crystal  space group  system  functional  remark  theoretical E_gap [eV]  lab value
orthorhombic HgZnSeTe  Pmn21, no. 31  -  HSE06  -  0.5  -
orthorhombic LaPS  Pnma, no. 62  -1.5% uniaxial strain along [100]  HSE06  -  0.8  -
rhombohedral ordered Sn0.1875Ge0.75Si0.0625  R3m, no. 160  +1.6% biaxial strain in the (0001) plane, other dimensions held  GGA-PBEsol  -  0.0  -
orthorhombic LiZr4In  Cmmm, no. 65  -  HSE06  -  0.0  -
tetragonal GdCuOSe  P4/nmm, no. 129  -  HSE06  -  2.3  -
rhombohedral Zn2HfSiO6  R3, no. 146  -  rSCAN  -  4.2  -
hexagonal Y6CoBiSb  P-6, no. 174  -  PBEsol+DMFT  -  0.0  -
monoclinic SbAs3Te6  P21/m, no. 11  +2.4% biaxial strain in the (001) plane  r2SCAN0  -  1.4  -
orthorhombic CFN  Pmmn, no. 59  -  r2SCANh  -  7.0  -
monoclinic Sr2Cu2ZrSe5  C2/m, no. 12  +1.5% uniaxial strain along [010]  GW (G₀W₀@r2SCAN)  -  0.6  -
Ge6SnSi3C6  Pm  +1% biaxial strain in the (001) plane  HSE06  -  0.9  -
monoclinic Ir2NiCu2Al5  Cm, no. 8  +3% biaxial strain in the (010) plane, other dimensions held  HSE12s  -  0.0  -
cubic Ta2CrRu  Fm-3m, no. 225  -  r²SCAN  -  0.0  -
tetragonal W5Rh  P4/mmm, no. 123  -  r²SCAN  -  0.0  -
monoclinic SnReTe4  C2/m, no. 12  -  HSE06  -  0.0  -
rhombohedral Ag2S3  R-3m, no. 166  at 7.5 GPa  HISS  -  0.0  -
monoclinic WHf2SSe5  Cm, no. 8  -  LDA  -  0.0  -
tetragonal HfZrRuNi  P4mm, no. 99  -  PBEsol+SOC  -  0.0  -
tetragonal Rb2CdGeSe4  I-4, no. 82  -  PBEsol+D3  -  1.4  -
CuAu-ordered copper indium sulfide  -  +1% uniaxial strain along [110], other dimensions held  r2SCAN0  -  2.1  unstrained CuInS2 (chalcopyrite, I-42d): band gap = 1.53 eV (300 K)
Ba2MnSe4  Fmmm  -1% uniaxial strain along [100]  HSE06  not the ground state  0.0  -
monoclinic AgF3 (silver trifluoride)  C2/m, no. 12  -  PBEsol+D3(BJ)  doubtful: a missing or small moment may come from starting with too little spin, or none  0.0  -
tetragonal Pd8Al  I4/mmm, no. 139  -  HSE06  -  0.0  -
tetragonal La2Pd4As3Sb  P-4m2, no. 115  -  WC  -  0.0  -